DFT results

According to HSE06, Pt replacing Ga in wurtzite GaN (charge 0, spin 3/2, about C3v symmetry, nucleus: Pt with 4 N at 2.09 to 2.10 Å, part of the defect and with the most spin) (remark: transition-metal guests' couplings missed their lab check; the orbital term is left out, and may be large) has a ¹⁹⁵Pt dipolar hyperfine constant A_dip (A∥ = A_iso + 2A_dip) of 2.07 MHz.

At the r2SCAN on HSE06 geometries level, Pt replacing Ga in monoclinic ZnGaInO4 [P2/m] (Ga and Zn ordered in rows, charge 0, spin 1/2, about Cs symmetry, nucleus: Pt with 5 O at 2.02 to 2.18 Å, part of the defect and with the most spin) (remark: transition-metal guests' couplings missed their lab check; the orbital term is left out, and may be large; in a test radical the isotropic part was over 25% off the all-electron value) shows a ¹⁹⁵Pt dipolar hyperfine constant A_dip (A∥ = A_iso + 2A_dip) of 211 MHz.